Simulation summary

Within r2SCAN+rVV10, EtSH adsorbed on AlN(0001), with NH2 on three in four of the top Al atoms and NH3 on the rest (intact molecule, surface coverage 1.00 nm^-2) (remark: the slab has an unscreened polarization field) is found to have a shortest H···N hydrogen-bond distance (adsorbate S-H donor) of 2.30 Å and a largest-magnitude change in S-H bond length on adsorption (signed) of 0.010 Å.
Within HSE06, an H-occupied O vacancy in amorphous In-Ga oxide with In:Ga = 1:1 (remark: a learned potential made the glass; not checked against measurements) is found to have a standard deviation over sites of the reaction energy per H for filling the vacancy from H$_2$ gas, charge state 0 empty and +1 filled, Fermi level at the CBM of 0.42 eV and a standard deviation over sites of the reaction energy per H for filling the vacancy from H$_2$ gas, charge state +2 empty and +1 filled, Fermi level at the CBM of 0.49 eV.
A vanadium-for-aluminum substitution in CuAl$_2$ in I4/mcm was studied in RPBE + defect scattering theory (remark: not checked against measurements; it's magnetic in only some functionals), where its orientationally averaged specific residual resistivity (dilute limit) equals 12.4 μΩ cm per at.%.
gaseous CH3CHO (10 Pa in 100 Pa of N2) was studied in unimolecular rate theory on PBE0-D3(BJ) (remark: the same calculation in ωB97M-V missed its lab check on main-group rates; faster routes may be missing), where its upper-limit log10 k$_{tot}$ (k$_{tot}$ in s⁻¹), single-step unimolecular dissociation, all channels, 100 °C equals -32.4, its upper-limit log10 k$_{tot}$ (k$_{tot}$ in s⁻¹), single-step unimolecular dissociation, all channels, 200 °C equals -22.3, its upper-limit log10 k$_{tot}$ (k$_{tot}$ in s⁻¹), single-step unimolecular dissociation, all channels, 300 °C equals -15.7, its upper-limit log10 k$_{tot}$ (k$_{tot}$ in s⁻¹), single-step unimolecular dissociation, all channels, 400 °C equals -11.2 and its lower bound on decomposition temperature T$_{dec}$, defined by a total one-step unimolecular rate of 0.01 s⁻¹ equals 795 °C.
A primary knock-on silicon atom in ordered Si$_{0.5}$Ge$_{0.5}$ in F$\bar{4}$3m (PKA bonded to 4 Ge, 144-atom supercell, T = 0 K, recoil about 3° off [$\bar{1}$$\bar{1}$$\bar{1}$] and 68° from the direction to a bonded neighbor, impact parameter 2.1 Å with the Ge atom 4.1 Å ahead, single trajectory at a PKA energy of 9.95 eV) was studied in r2SCAN molecular dynamics, where its distance of the primary knock-on atom (PKA) from its initial position at 4.04 fs equals 0.33 Å, its distance of the primary knock-on atom (PKA) from its initial position at 5.44 fs equals 0.44 Å, its distance of the primary knock-on atom (PKA) from its initial position at 8.31 fs equals 0.67 Å, its distance of the primary knock-on atom (PKA) from its initial position at 11.31 fs equals 0.89 Å, its distance of the primary knock-on atom (PKA) from its initial position at 17.65 fs equals 1.33 Å and its distance of the primary knock-on atom (PKA) from its initial position at 24.44 fs equals 1.78 Å.
One CO2 molecule in Si$_{30}$C$_{10}$O$_{55}$H$_{30}$ model of organosilicate glass (SiCOH) with a methyl-to-silicon ratio of 1:3 (at rest in the deepest energy well of a single cell, centered 2.32 Å from the closest atom of the undisturbed matrix, with a closest contact of 2.48 Å between O and H) was studied in r2SCAN+rVV10 (remark: the glass is a bond-switching model), where its net Bader charge on the molecule equals -0.03 e, its maximum intramolecular bond distance equals 1.169 Å, its maximum atomic displacement of the glass equals 0.40 Å and its distortion energy of the glass matrix equals 0.04 eV.
Within r2SCAN+rVV10, polar orthorhombic Hf$_{0.25}$Zr$_{0.75}$O$_2$ (space group Pca2₁) (zero external stress, one Zr$_{24}$Hf$_8$O$_{64}$ SQS supercell, one domain, index 1 for the long axis and 3 for the polar axis, pointing along P relative to fluorite) (remark: not checked against measurements) is found to have a stiffness coefficient C11 of 388 GPa, a stiffness coefficient C22 of 397 GPa, a stiffness coefficient C33 of 383 GPa, a stiffness coefficient C23 of 129 GPa, a stiffness coefficient C13 of 113 GPa and a stiffness coefficient C12 of 151 GPa.
Within r²SCAN, an O atom (bonded to 1 In and 2 Ga; 1.68 Å from the defect) at interstitial H (charge -1; as a hydroxyl; nearest metals Ga at 2.4 Å, Ga at 2.5 Å, In at 2.6 Å, Ga at 2.7 Å and In at 2.9 Å) in amorphous indium gallium zinc oxide with an atomic ratio of In:Ga:Zn = 1:4:1 (remark: not checked against measurements; a learned potential made the glass; metals trap two of the electrons, and in HSE06 such forms are almost never as stable as charge +1; includes a lasting rearrangement of the glass; without the cell's charged background, about 0.2 eV higher per unit of positive charge; with the core hole its sign may differ) is found to have a ΔE$_B$(O 1s, initial state) with respect to the pristine-film O average of 0.17 eV and an O 1s binding energy shift without final-state effects, relative to the same atom in the absence of the defect of -0.06 eV.
Within rev-vdW-DF2//r2SCAN+rVV10, MoO2Cl2 adsorbed on a full inhibitor layer of trimethoxy(phenyl)silane (bound by SiPh(OMe)3 → SiC9H13O3* + ½ H2; 1.3 per nm²) on clean (110) facet of Mo (1.54 nm² periodic slab model) (remark: not checked against measurements) is found to have an E$_{ads}$ of the molecule (negative = bound) of -4.27 eV.
Within transition-state theory on r2SCAN+rVV10 (no better than guessing on published processes), the initial uptake of tetrakis(ethylmethylamido)hafnium with no inhibitor on bare Cu(111) versus amorphous Si2N2O with 1.7 NH2, 3.4 OH and 3.4 NH per nm² (under 10 Pa of precursor) (remark: this method missed its lab check on sticking probabilities; first steps on ideal surfaces, not a film's selectivity; one patch of a glass that a learned potential made; the slab has a lower form; this approach missed its lab check on selectivity; uptake on Cu(111) may be too high; uptake on Si2N2O may be too high) is found to have an orders of magnitude by which uptake on Cu(111) is faster than on Si$_2$N$_2$O at 150 °C of 0.0, an orders of magnitude by which uptake on Cu(111) is faster than on Si$_2$N$_2$O at 250 °C of 0.0 and an orders of magnitude by which uptake on Cu(111) is faster than on Si$_2$N$_2$O at 350 °C of 0.0.
the gas-phase silylation InCl3 + Si2H6 → In(SiH3)Cl2 + SiH3Cl was studied in ωB97M-V//ωB97X-D3(BJ) (remark: not checked against measurements), where its 298 K reaction enthalpy equals -38.8 kJ/mol, its free enthalpy of reaction Δ$_r$G at 100 °C and 1 bar equals -44.3 kJ/mol, its free enthalpy of reaction Δ$_r$G at 200 °C and 1 bar equals -45.2 kJ/mol, its free enthalpy of reaction Δ$_r$G at 300 °C and 1 bar equals -46.0 kJ/mol and its free enthalpy of reaction Δ$_r$G at 400 °C and 1 bar equals -46.6 kJ/mol.
Rh in Fm$\bar{3}$m (under [210] uniaxial tensile stress) was studied in r²SCAN, where its minimum acoustic wave modulus ρv_min² (8.8% strain in tension) equals 22.1 GPa.
the EI fragmentation pathway BiI + e⁻ → Bi⁺ + I + 2e⁻ (gas phase) was studied in B2GP-PLYP-D3(BJ)//ωB97X-D3(BJ) (remark: not checked against measurements; an atom's spin-orbit lowering may be too small), where its thermochemical reaction threshold ΔE(0 K) equals 9.40 eV.
Within B3LYP-D4/C-PCM, the third intermediate in the aqueous cleavage of the Si-N bond of Si(NH2)2-NH in the ring Si(NH2)2NH(SiH2NH)2 (a cluster model of silicon nitride) by acid hydrolysis with H3O⁺ (3 further explicit waters, etchant at 1 mol/L, associative path; at this point: adduct) is found to have a Si–N_LG distance (LG: leaving group) of 1.758 Å, a silicon–oxygen distance in the new bond of 1.648 Å and a ∠(new bond, bond to LG) of 122 deg.
Within DD-r2SCAN, an oxygen-site vacancy paired with a nitrogen-for-oxygen substitution in hexagonal La$_2$O$_3$ in P$\bar{3}$m1 (most stable geometry for each charge state) (remark: not checked against measurements) is found to have a V$_{rel}$ (q = 0) of 6.1 Å³.
the surface reaction Co(CH$_3$NC(CH$_3$)NCH$_2$)(ads) → Co(ads) + CH$_3$NC(CH$_3$)NCH$_2$(ads) on CoAl(110), Al/Co-terminated was studied in harmonic transition-state theory on RPBE//rev-vdW-DF2 (remark: may include the slab's own magnetism; the program warned about an electronic state), where its log10 of the reverse rate constant in s⁻¹ at 300 °C, per site at unit coverages equals 8.4.